Compound  System  Method  Remark  Dissociation energy at 0 K [eV]
the gas-phase dissociation CoF(CO)⁺ → Co(CO) + F⁺  -  ωB97M-V//ωB97X-D3(BJ)  not checked against measurements; spin-contaminated  14.27
gas-phase fragmentation reaction [Co(SiCl3)(CO)2]⁺ → [CO]⁺ + Co(SiCl3)(CO)  -  ωB97M-V//ωB97X-D3(BJ)  not checked against measurements  7.82
gas-phase dissociation GaMeF2⁻ → GaMeF⁻ + F  -  ωB97M-V//ωB97X-D3(BJ)  not checked against measurements  4.62
dissociation of gas-phase IrOCl3⁺ into IrOCl2⁺ and Cl  -  ωB97M-V//ωB97X-D3(BJ)  not checked against measurements  1.70
gas-phase dissociation RuCp(CO)⁺ → Ru(CO)⁺ + Cp  -  ωB97M-V//ωB97X-D3(BJ)  not checked against measurements; unsure, as CCSD(T) disagrees  4.57
the gas-phase dissociation ScCl3(NH3)⁻ → ScCl2(NH3) + Cl⁻  -  ωB97M-V//ωB97X-D3(BJ)  not checked against measurements  2.38
gas-phase dissociation SiMe2(OSiMe3)2⁺ → CH3Si(O)(CH3)OSi(CH3)3⁺ (rearranged) + SiMe3  parent molecule: octamethyltrisiloxane  ωB97M-V//ωB97X-D3(BJ)  not checked against measurements  2.78
gas-phase dissociation MoCp(allyl)(CO)⁻ → Mo(allyl)(CO) + Cp⁻  -  ωB97M-V//ωB97X-D3(BJ)  not checked against measurements; a ground state's spin is unsure  4.07
gas-phase dissociation SiMe3(NHtBu)⁺ → SiMe2(NHtBu)⁺ + CH3  -  ωB97M-V//ωB97X-D3(BJ)  not checked against measurements  1.40
the gas-phase dissociation SnH2(NH2)2⁻ → SnH(NH2)2⁻ + H  -  ωB97M-V//ωB97X-D3(BJ)  not checked against measurements; the ion is at best metastable  0.93
the gas-phase dissociation BBr3(py)⁺ → BBr3⁺ + pyridine  py: pyridine  ωB97M-V//ωB97X-D3(BJ)  not checked against measurements  2.93
gas-phase dissociation TiCl3(NHtBu)⁺ → TiCl3⁺ + NHtBu  -  ωB97M-V//ωB97X-D3(BJ)  not checked against measurements; the ion is at best metastable  3.41
Cl atom loss from gas-phase MoO2FCl⁻ to give MoO2F⁻  -  ωB97M-V//ωB97X-D3(BJ)  not checked against measurements  4.32
gas-phase bond cleavage in AlF3⁻ yielding AlF2 + F⁻  -  ωB97M-V//ωB97X-D3(BJ)  not checked against measurements  4.14
the gas-phase dissociation IrO2F2⁻ → IrO2F + F⁻  -  ωB97M-V//ωB97X-D3(BJ)  not checked against measurements; unsure, as CCSD(T) disagrees  3.19
ScOF⁺ → O⁺ + ScF in the gas phase  -  ωB97M-V//ωB97X-D3(BJ)  not checked against measurements; spin-contaminated  11.09
gas-phase dissociation Se(NMe2)2⁻ → Se(NMe2) + NMe2⁻  -  ωB97M-V//ωB97X-D3(BJ)  not checked against measurements; the ion is at best metastable  1.24
gas-phase dissociation Hf(NMe2)2(OMe)⁺ → Hf(NMe2)2 + OCH3⁺ (rearranged)  -  ωB97M-V//ωB97X-D3(BJ)  not checked against measurements  6.56
PCl4⁺ → Cl⁺ + PCl3 in the gas phase  -  ωB97M-V//ωB97X-D3(BJ)  not checked against measurements  7.05
gas-phase dissociation MoOCl(OMe)⁻ → MoO(OMe) + Cl⁻  -  ωB97M-V//ωB97X-D3(BJ)  not checked against measurements  2.35
the gas-phase dissociation C2HCl3⁺ → CCl2CH + Cl⁺  parent molecule: trichloroethylene  ωB97M-V//ωB97X-D3(BJ)  not checked against measurements  7.85
Cl atom loss from gas-phase CoCl(OH)⁻ to give Co(OH)⁻  -  ωB97M-V//ωB97X-D3(BJ)  not checked against measurements  5.23
the gas-phase dissociation Te(CF3)⁻ → Te + CF3⁻  -  ωB97M-V//ωB97X-D3(BJ)  not checked against measurements  2.97
Cl atom loss from gas-phase GeClI3⁻ to give GeI3⁻  -  ωB97M-V//ωB97X-D3(BJ)  not checked against measurements  2.26
gas-phase dissociation PdCp⁻ (rearranged) → Pd + Cp⁻  -  ωB97M-V//ωB97X-D3(BJ)  not checked against measurements  1.15
dissociation of gas-phase SF3Br⁺ into SF2Br⁺ and F  -  ωB97M-V//ωB97X-D3(BJ)  not checked against measurements  2.11
gas-phase dissociation Ru(C4H6)⁺ → Ru⁺ + 1,3-C4H6  ligand: butadiene  ωB97M-V//ωB97X-D3(BJ)  not checked against measurements; unsure, as CCSD(T) disagrees; an atom's spin-orbit lowering may be too small  2.88
gas-phase dissociation Al(C5Me5)Me⁺ → Al(C5Me5) + CH3⁺  -  ωB97M-V//ωB97X-D3(BJ)  not checked against measurements  6.25
gas-phase dissociation Hf(OMe)2⁺ → Hf(OMe)⁺ + OCH3  -  ωB97M-V//ωB97X-D3(BJ)  not checked against measurements  4.91
the gas-phase dissociation SeH⁻ → Se⁻ + H  -  ωB97M-V//ωB97X-D3(BJ)  not checked against measurements  3.28
the gas-phase dissociation Pb(OH)⁻ → Pb⁻ + OH  -  ωB97M-V//ωB97X-D3(BJ)  not checked against measurements  3.14
neutral loss of Br from rearranged gaseous CoClBr2⁺ yielding the fragment ion CoClBr⁺  -  ωB97M-V//ωB97X-D3(BJ)  not checked against measurements; unsure, as CCSD(T) disagrees; an electronic state is unsure  2.02